DFT results

Calculations on one impact of a neutral 50 eV Ar atom on Br/Si(100)-(2×1) (two Br per dimer, one on each atom) (55° off-normal incidence, trajectory 1.80 Å from Br sitting 2.1 Å above the top and 1.84 Å from Br sitting 2.1 Å above the top, 0 K substrate, depths referenced to the uppermost host atom, positive downward, negative above it) with r²SCAN molecular dynamics (remark: one trajectory, not a mean) yield a kinetic energy of the impinging particle at a simulation time of 304.5 fs of 13.95 eV.
Calculations on one impact of a neutral 25 eV Ar atom on hydroxylated monoclinic HfO2(-111), with 2.3 terminal OH, 2.3 bridging OH and 2.3 H2O per nm² (incident along the normal, on a line that passes 1.16 Å from H 0.2 Å above the top and 1.18 Å from O 0.3 Å below the top, slab at 0 K, depths below the host's highest atom, negative above it) with r²SCAN molecular dynamics (remark: the total energy wasn't well conserved; one trajectory, not a mean) yield a kinetic energy of the impinging particle at a simulation time of 42.1 fs of 11.65 eV, a kinetic energy of the impinging particle at a simulation time of 51.6 fs of 6.26 eV, a kinetic energy of the impinging particle at a simulation time of 59.4 fs of 1.37 eV, a kinetic energy of the impinging particle at a simulation time of 71.3 fs of 2.36 eV, a kinetic energy of the impinging particle at a simulation time of 97.1 fs of 6.99 eV and a kinetic energy of the impinging particle at a simulation time of 107.7 fs of 7.24 eV.
With r²SCAN molecular dynamics, we obtain for one impact of a neutral 15 eV Ar atom on pristine Ge(100) in the p(2×2) asymmetric-dimer structure (0° incidence, aimed 0.1 Å from the midpoint of the widest opening between the uppermost atoms, line of flight 1.88 Å from a Ge atom lying 1.6 Å beneath the top and 0.26 Å from another Ge atom lying 3.0 Å beneath the top, T_slab = 0 K, depths below the topmost host atom (negative above)) (remark: one trajectory, not a mean) a kinetic energy of the impinging particle at a simulation time of 49.8 fs of 1.60 eV, a kinetic energy of the impinging particle at a simulation time of 67.3 fs of 1.39 eV, a kinetic energy of the impinging particle at a simulation time of 106.3 fs of 2.76 eV, a kinetic energy of the impinging particle at a simulation time of 124.3 fs of 2.91 eV, a kinetic energy of the impinging particle at a simulation time of 142.3 fs of 3.05 eV and a kinetic energy of the impinging particle at a simulation time of 178.3 fs of 3.12 eV.
With r²SCAN molecular dynamics, we obtain for one impact of a neutral 5 eV F atom on bare amorphous InGaZnO4 (incident along the normal, aimed at a point 0.1 Å from the highest In atom, on a line that passes 1.69 Å from O at the top and 0.10 Å from In 1.2 Å below the top, slab at 0 K, depths below the host's highest atom, negative above it) (remark: the total energy wasn't well conserved; one trajectory, not a mean; a learned potential made the glass) a kinetic energy of the impinging particle at a simulation time of 1.2 fs of 5.23 eV, a kinetic energy of the impinging particle at a simulation time of 9.8 fs of 5.47 eV, a kinetic energy of the impinging particle at a simulation time of 18.1 fs of 5.84 eV, a kinetic energy of the impinging particle at a simulation time of 26.3 fs of 4.28 eV, a kinetic energy of the impinging particle at a simulation time of 31.4 fs of 0.39 eV and a kinetic energy of the impinging particle at a simulation time of 42.1 fs of 2.69 eV.
Calculations on one impact of a neutral 25 eV He atom on rearranged a-Si3N4 slab with NH2 and NH species (incidence ⊥ surface, N 1.12 Å off the incident axis at depth 4.2 Å, Si 0.41 Å off it at depth 5.2 Å, slab T = 0 K, depth from the top host atom (+ below, − above)) with r²SCAN molecular dynamics (remark: the pseudopotentials make the closest collision's repulsion too low; one trajectory, not a mean; a learned potential made the glass) yield a kinetic energy of the impinging particle at a simulation time of 0.4 fs of 24.99 eV, a kinetic energy of the impinging particle at a simulation time of 2.2 fs of 24.98 eV, a kinetic energy of the impinging particle at a simulation time of 4.1 fs of 24.95 eV, a kinetic energy of the impinging particle at a simulation time of 6 fs of 24.90 eV, a kinetic energy of the impinging particle at a simulation time of 7.9 fs of 24.83 eV and a kinetic energy of the impinging particle at a simulation time of 9.8 fs of 24.46 eV.
Calculations on one impact of a neutral 50 eV Ar atom on pristine (100) facet of MgO (incident along the normal, aimed at a point 0.1 Å from the highest Mg atom, on a line that passes 0.10 Å from Mg at the top and 0.09 Å from O 2.1 Å below the top, slab at 0 K, depths below the host's highest atom, negative above it) with r²SCAN molecular dynamics (remark: one trajectory, not a mean) yield a kinetic energy of the impinging particle at a simulation time of 0.8 fs of 50.03 eV, a kinetic energy of the impinging particle at a simulation time of 5 fs of 50.07 eV, a kinetic energy of the impinging particle at a simulation time of 9.2 fs of 50.03 eV, a kinetic energy of the impinging particle at a simulation time of 13.4 fs of 49.13 eV, a kinetic energy of the impinging particle at a simulation time of 17.7 fs of 38.20 eV and a kinetic energy of the impinging particle at a simulation time of 20.8 fs of 15.59 eV.
Calculations on one impact of a neutral 25 eV Ar atom on amorphous Al2O3 (bare surface) (incident along the normal, aimed at a point 0.1 Å from the middle of the widest gap between the top atoms, trajectory axis 0.60 Å from O sitting 1.6 Å below the top and 1.78 Å from Al sitting 1.7 Å below the top, slab temperature 0 K, depth below the host's uppermost atom (above it counts as negative)) with r²SCAN molecular dynamics (remark: the total energy wasn't well conserved; one trajectory, not a mean; a learned potential made the glass) yield a kinetic energy of the impinging particle at a simulation time of 45.1 fs of 2.73 eV, a kinetic energy of the impinging particle at a simulation time of 86.9 fs of 0.56 eV, a kinetic energy of the impinging particle at a simulation time of 137.7 fs of 2.06 eV, a kinetic energy of the impinging particle at a simulation time of 173.8 fs of 2.91 eV, a kinetic energy of the impinging particle at a simulation time of 189.9 fs of 3.09 eV and a kinetic energy of the impinging particle at a simulation time of 221.6 fs of 3.10 eV.
With r²SCAN molecular dynamics, we obtain for one impact of a neutral 50 eV Ar atom on GaN(0001) surface with Cl at three-quarter coverage with respect to the top Ga layer (0° incidence, line of flight 1.65 Å from a Cl atom sitting 1.8 Å above the top and 1.91 Å from another Cl atom sitting 1.8 Å above the top, T_slab = 0 K, depths below the topmost host atom (negative above)) (remark: the total energy wasn't well conserved; one trajectory, not a mean) a kinetic energy of the impinging particle at a simulation time of 0.8 fs of 50.03 eV, a kinetic energy of the impinging particle at a simulation time of 5 fs of 49.93 eV, a kinetic energy of the impinging particle at a simulation time of 9.2 fs of 49.11 eV, a kinetic energy of the impinging particle at a simulation time of 13.5 fs of 45.66 eV, a kinetic energy of the impinging particle at a simulation time of 18 fs of 38.34 eV and a kinetic energy of the impinging particle at a simulation time of 22.9 fs of 32.56 eV.
With r²SCAN molecular dynamics, we obtain for one impact of a neutral 50 eV Ar atom on clean (0001)-oriented ruthenium surface (target at 0 K, bombarded at normal incidence, line of incidence 1.49 and 1.54 Å from two Ru atoms in the top surface plane, depth zero at the highest host atom, negative on the vacuum side) (remark: one trajectory, not a mean) a kinetic energy of the impinging particle at a simulation time of 29 fs of 16.20 eV, a kinetic energy of the impinging particle at a simulation time of 86 fs of 0.64 eV, a kinetic energy of the impinging particle at a simulation time of 155.6 fs of 2.58 eV, a kinetic energy of the impinging particle at a simulation time of 220.6 fs of 4.50 eV and a kinetic energy of the impinging particle at a simulation time of 261.3 fs of 4.83 eV.